According to PBEsol, neutral antisite Co on the Ru sublattice (site 1 of 4) in Al$_{8}$CoRu$_{7}$ (space group Cmmm) (cell size N$_{atoms}$ = 32) has an average DOS within approximately ±0.4 eV of the Fermi level of 0.748 states/eV per atom.
At the r2SCAN level, a Si atom occupying a P lattice site in BeGePAs (space group I2$_{1}$2$_{1}$2$_{1}$) (on 1 of 16 sublattice sites) shows a unit cell dimension a of 5.282 Å, a lattice constant b of 5.308 Å, a c of 10.63 Å, an average nearest-neighbor distance at the 4-coordinate dopant site of 2.302 Å and a volumetric strain based on volume per atom of 0.207 %.
According to HSE06+D3(BJ), neutral antisite Pt on the Sn sublattice in PtSnHfS$_{6}$ (space group P3m1) (36-atom simulation cell, with respect to the elemental phases) (remark: doubtful: it includes the strain energy of another functional's geometry) has a formation energy of 0.25 eV.
At the HSE06 level, neutral interstitial C in SnNiMg$_{14}$ (space group P$\bar{6}$m2) (32-atom simulation cell, with respect to the elemental phases) (remark: doubtful: it includes the strain energy of another functional's geometry) shows a formation energy of 1.01 eV.